First-principles data

Within r2SCAN, TiZnSn (#65) is found to have an average Bader charge of Ti of 1.09 e, an average Bader charge of Zn of -0.34 e and an average Bader charge of Sn of -0.75 e.